Formula & Symmetry & System & Functional & Remark & Result \\
\hline
HfGeO4 & I41/a & (001) surface, 10.6 Å film & MACE-MPA-0 (machine-learned potential) & - & γ$_{surf}$ 0.89 J/m² \\
trigonal Ge$_3$Si & No. 156 & (11$\bar{2}$0) surface plane, 11.8 Å film, hydrogen-capped & PBE & - & ionization energy 4.43 eV \\
TiO$_2$ & - & film with its surfaces parallel to the (100) planes, about 9 Å thick & RPBE & - & EA 5.19 eV \\
trigonal AlGaInP$_3$ & No. 156 & - & PET-MAD-S 1.6 (machine-learned potential) & - & cell volume per atom 22.1 Å³ per atom \\
orthorhombic GaInP$_2$ & No. 31 & (110) surface plane, 3.6 Å film & r2SCAN & - & γ$_{surf}$ 0.82 J/m² \\
rhombohedral FeCrBr$_6$ & No. 146 & freestanding sheet, 2 layers & rev-vdW-DF2 & not the ground state & total magnetic moment per atom 1.00 μB per atom \\
tetragonal Au$_4$Mn & No. 87 & (110) surface plane, 4.6 Å film & LDA & - & work function 5.03 eV \\
monoclinic Sn$_3$Ge$_3$N$_8$ & No. 6 & Al dopant on a Sn site (site 2 of 3), 1 in 6 & LDA & - & lattice parameter a 8.299 Å; length of lattice vector b 3.195 Å; unit-cell parameter c 8.410 Å; avg. dopant–NN distance (4 neighbors) 1.848 Å; relative change in volume per atom -2.009 % \\